yttrium in place of an molybdenum atom in amorphous Mo₂C, average over sites / PBEsol on r²SCAN geometries (remark: not checked against measurements; a learned potential made the glass; only 1 site gave a value; sites were chosen for an easy hop of the host's atom) / binding energy to a neighboring Mo vacancy (positive = attractive): 0.88 eV / Em into a neighbouring V_Mo: 0.57 eV / activation energy of the vacancy hop relative to that of Mo itself (difference in barriers minus vacancy binding): -1.02 eV